* amorphous InGaZnO4 of low density (5.53 g/cm³), 11 O atoms (those within 4 Å of the defect) at interstitial H (charge -1; as H on metal; nearest metals In at 1.9 Å, In at 2.0 Å, In at 3.6 Å, In at 3.7 Å and In at 3.7 Å): r²SCAN (remark: not checked against measurements; a learned potential made the glass; usually not the lowest form at this charge; without the cell's charged background, about 0.2 eV higher per unit of positive charge) initial-state contribution to the mean oxygen 1s binding-energy shift from the same atoms in the absence of the defect -0.17 eV